Computed values

Y$_5$Ge$_2$O$_{12}$ (C2/m, No. 12), -3.6% uniaxial strain along [100] by MS-B86bl => electronic density of states near the Fermi level (within about 0.4 eV) 0.682 states/eV per atom
FeRuZn$_6$ (Cmcm, No. 63) by HSE06 hybrid DFT => electronic density of states near the Fermi level (within about 0.4 eV) 0.159 states/eV per atom, maximum spin magnetic moment on a single atom 2.761 μ_B
ScNi2Si3 (I4/mmm), +1% uniaxial strain along [100] by GGA-PBEsol => electronic density of states near the Fermi level (within about 0.4 eV) 0.481 states/eV per atom, elastic strain energy 0.776 meV/atom, σ$_{uniaxial}$ (tensile > 0) 1.783 GPa
In$_8$Ga$_3$ (C2/m, No. 12), on the lattice of In8Sn3 by r2SCAN meta-GGA (remark: doubtful: the k-mesh, or the interpolation on it, may be too coarse) => electronic density of states near the Fermi level (within about 0.4 eV) 0.473 states/eV per atom
Mn$_6$Te$_5$S (R32, No. 155) by GGA-PBEsol (remark: not the ground state) => electronic density of states near the Fermi level (within about 0.4 eV) 0.927 states/eV per atom, spin polarisation near the Fermi level -31.51 %, shear modulus (VRH average) 29.15 GPa, polycrystalline Young's modulus (Hill) 70.55 GPa, elastic stiffness coefficient c$_{11}$ 81.23 GPa, elastic stiffness coefficient c$_{12}$ 30.17 GPa
TaTiSi$_4$ (P2/c, No. 13), +1.5% biaxial strain in the (100) plane, other dimensions held by HSE06 hybrid DFT => electronic density of states near the Fermi level (within about 0.4 eV) 0.236 states/eV per atom, elastic strain energy 8.176 meV/atom, average in-plane normal stress (+ tensile, − compressive) 5.957 GPa
Hf2TaSnS8 (P3m1) by DFT-LDA => electronic density of states near the Fermi level (within about 0.4 eV) 0.209 states/eV per atom
FeNb$_2$S$_6$ (Cm, No. 8), Cm order with 56% unlike pairs by r2SCAN+D3(BJ) => electronic density of states near the Fermi level (within about 0.4 eV) 0.208 states/eV per atom, spin polarisation near the Fermi level -19.97 %, maximum spin magnetic moment on a single atom 1.233 μ_B, E$_{rel}$ (reference: Cm ordering, 67% unlike pairs) 26.18 meV/atom
K2TaAlO6 (P4/mmm), P4/mmm order with 33% unlike pairs by r2SCAN+D3(BJ)-ATM+SOC (remark: doubtful) => electronic density of states near the Fermi level (within about 0.4 eV) 0.605 states/eV per atom
Ni$_3$PdPt$_4$Pb$_4$ (Cm, No. 8) by DFT-LDA => electronic density of states near the Fermi level (within about 0.4 eV) 0.809 states/eV per atom
ZrV$_2$WN$_2$ (I$\bar{4}$m2, No. 119) by HSE06 hybrid DFT => electronic density of states near the Fermi level (within about 0.4 eV) 0.358 states/eV per atom
WTiSn2Se8 (C2/m) by revTPSS (remark: doubtful: the average over energy may be far from the value at the Fermi level itself, and can even change the other way) => electronic density of states near the Fermi level (within about 0.4 eV) 0.493 states/eV per atom